Computed values

| Formula | Space group | System | Functional | Remark | Result |
|---|---|---|---|---|---|
| hydroxyl-terminated monoclinic HfO2(-111) with 2.3 terminal and 2.3 bridged OH per nm² | - | band of the Hf-O stretch of OH bonded to two Hf (mixed with the bend of OH bonded to two Hf; the higher in wavenumber of 2 such; one mode per cell) at the reacting site after the step O-H* + HfBr4 → O-HfBr3* + HBr, 1.3 nm² cell | GGA-PBEsol | the product may have lower forms | mean length of the stretching bonds 2.047 Å |
| HfSiO4 on Si(001) | - | O atom (bonded to 2 Si at 1.68 to 1.78 Å and 1 Hf at 2.50 Å; 1.8 Å from the defect's centre; 0.3 Å into the amorphous HfSiO4 from the interface) at a Si dangling bond (backed by two Si and one O) (charge -1; 0.3 Å into the Si from the interface) in a stack | HSE06 ΔSCF | atoms' shifts narrowly missed their lab check; one small model of the interface | core-level O 1s binding-energy shift (relative to the mean line inside the amorphous HfSiO4 without the defect) -0.71 eV |
| rutile SnO2 | P4_2/mnm | gallium substituting for tin adjacent to antimony substituting for tin, charge +1, spin 1/2, about Cs symmetry, nucleus: O with 1 Ga at 2.16 Å and 2 Sn at 2.18 to 2.21 Å, with the most spin | r2SCAN on HSE06 geometries | - | quadrupole coupling eQVzz/h of ¹⁷O -8.99 MHz; net spin on the atom (in its Voronoi cell) 0.705 electrons |
| reaction Co(Me-amd)2* → Co(Me-amd)* + Me-amd* on Si-terminated CoSi2(111) precovered with 6.1 Co per nm² | - | 1.49 nm² cell, Me-amd: N,N'-dimethylacetamidinate | optB88-vdW//rev-vdW-DF2 | the same calculation in rev-vdW-DF2 missed its lab check on clean surfaces' barriers; the barrier may be too high, as the path starts above the reactants' lowest state; DFT didn't follow the whole path | activation barrier from the adsorbed reactant 0.87 eV; energy of the transition state relative to the gas-phase reactant -3.27 eV |
| ZnO (P63mc) at a doping level of 2.6×10²¹ cm⁻³ (6.25% substitution of Zn by Tl) | - | periodic array of neutral dopants, at the undoped r2SCAN lattice, no spin-orbit coupling | HSE06 on r2SCAN geometries | not checked against measurements; its carriers are neither clearly free nor bound | shift of the valence band edge on doping (aligned at the host's cores) 0.013 eV; spectral weight kept by the valence band edge 88 %; share of the valence band edge on Tl 0.6 % |
| a 2-atom Ir cluster on bare C54-TiSi2(001) | - | lowest form found, including any reaction with the surface | RPBE | the same calculation in r2SCAN+rVV10 missed its lab check; it reacts with the surface, and a lower structure may well be missing; the thin slab distorts; the surface is metastable, as it has a lower form | energy per atom relative to the bulk metal -1.46 eV |
| amorphous-phase Ga2O3 | - | O atom (bonded to 3 Ga; 3.15 Å from the defect) at an O vacancy holding two H (charge +2; as one H on metal and a hydroxyl; the missing O was bonded to 3 Ga; nearest metals Ga at 1.9 Å, Ga at 2.3 Å, Ga at 2.5 Å, Ga at 2.7 Å and Ga at 2.9 Å) | LAK on r2SCAN geometries | such values missed their lab check; a learned potential made the glass | quadrupole coupling C_Q of ¹⁷O 4.45 MHz |
| GaN(10-10), with one NH2 on each top Ga and one H on each top N | - | band of the Ga-N stretch of NH bonded to Ga and Hf (mixed with the Ga-N stretch of NH2 bonded to Ga and Hf; one mode per cell) at the reacting site after the step N-H* + HfCl4 → N-HfCl3* + HCl, 1.0 nm² cell | GGA-PBEsol | not checked against measurements; the product may have lower forms | infrared intensity (per cell, field normal to the surface) 0.8 km/mol |